Computed values

| Compound | Symmetry | Case | Theory | Surface energy [J/m2] |
|---|---|---|---|---|
| ZrTi3 | P6_3/mmc | (11-20) surface | DFT-PBEsol | 2.07 |